Computed values

With a mean-field microkinetic model on optB88-vdW//rev-vdW-DF2 (worse than guessing on published processes), we obtain for thermal Ru ALD (Ru(acac)2(CO)$_{2}$ + Si$_{2}$H$_{6}$) on Ru(10$\bar{1}$5) (doses: 10 Pa for 2 s then 100 Pa for 10 s, with 5 s purges, acac: acetylacetonate) (remark: this model missed its lab check; every site acts as a step edge in the model; the precursor already loosens a ligand as it lands; the model has no sink for the precursor's carbon, so any that stays limits growth; saturation is unsure, as dense layers rebuild the surface; no growth of Ru, with solid Ru2Si3 favoured; that may be false, as this functional puts deposition too far uphill) a net Ru GPC at 200 °C of 0.00 atoms/nm², a net Ru GPC at 300 °C of 0.00 atoms/nm² and a net Ru GPC at 400 °C of 0.00 atoms/nm². Calculations on thermal ALD of RuSi on Ru/Si-terminated CsCl-type RuSi(110) from Ru(acac)3, then SiCl4, then H2 (doses: 10 Pa for 2 s then 100 Pa for 10 s then 100 Pa for 10 s, with 5 s purges, acac: acetylacetonate) with a mean-field microkinetic model on rev-vdW-DF2 (worse than guessing on published processes) (remark: this model missed its lab check; the model has no sink for the precursor's carbon, so any that stays limits growth; some by-products' volatility is assumed; saturation is unsure, as dense layers rebuild the surface; no growth of RuSi, with solid SiO2 favoured; that may be false, as this functional puts deposition too far uphill; not yet steady) yield a net Ru GPC at 100 °C of 0.00 atoms/nm², a net Si GPC at 100 °C of 0.00 atoms/nm², a net Ru GPC at 200 °C of 0.0080 atoms/nm² and a net Si GPC at 200 °C of 0.012 atoms/nm².